According to HSE06@PBE, a (100)-oriented alpha-LiSiNO surface (film 10.4 angstroms in thickness) has an electron affinity of 1.92 eV.

At the LDA level, a two-dimensional structure of ordered Sn0.75Ge0.25O (remark: doubtful) shows an electron affinity of 3.38 eV.

At the PBE level, a (110)-oriented K3GaP2 surface (space group C2/c) (film 14.6 angstroms in thickness) shows an electron affinity of 2.30 eV.

According to PBE, a (11-20)-oriented wurtzite CdTe surface (film 7.0 angstroms in thickness) has an electron affinity of 3.72 eV. In experiments on CdTe (F-43m), the electron affinity is 4.28 eV (p-type).

At the HSE06@PBE level, a (11-20)-oriented InAlO3 surface (space group R3m) (film 8.1 angstroms in thickness) shows an electron affinity of 4.62 eV.

According to PBE, the (100) surface of Ga2AlSb3 (space group Imm2) (8.8 Å film) has an electron affinity of 3.93 eV.

At the LAK level, a (001)-oriented RbF surface (space group Fm-3m) (film 10.9 angstroms in thickness) shows an electron affinity of 0.37 eV.

According to LDA, a sheet of 2H-SnS2 (space group P-3m1) (2 layers) has an electron affinity of 5.42 eV. As measured, SnS2 (P-3m1) has an electron affinity of 4.16 eV (single crystal, 300 K, slight surface contamination, possible band bending, XPS and IPES).

According to HSE06@PBE, a sheet of Ga2TeSe has an electron affinity of 3.52 eV.

According to PBE, a (110)-oriented InSb-I surface (film 14.1 angstroms in thickness) has an electron affinity of 4.11 eV. Experimentally, it has an electron affinity of 4.59 eV (single crystal, (110) face, photoelectric threshold minus gap).

According to LDA, a (100)-oriented CdZn2S3 surface (space group I-4m2) (film 3.9 angstroms in thickness) has an electron affinity of 3.31 eV.

According to vdW-DF-cx, a two-dimensional structure of ordered MoS0.5Se1.5 (space group P2/m) (3-layer slab) (remark: doubtful) has an electron affinity of 4.11 eV.

At the r2SCAN level, a (010)-oriented YScO3 surface (space group P21/m) (film 3.7 angstroms in thickness) shows an electron affinity of 1.43 eV.

At the PBE0@PBE level, a (110)-oriented ordered In0.5Al0.5N surface (space group I-42d) (film 6.7 angstroms in thickness) shows an electron affinity of 3.80 eV.

According to PBEsol, a (100)-oriented Hg2ZnSeTe2 surface (space group Imm2) (film 8.8 angstroms in thickness) has an electron affinity of 4.32 eV.

According to HSE06@PBE, a (10-10)-oriented wurtzite MgTe surface (film 12.0 angstroms in thickness) has an electron affinity of 3.12 eV.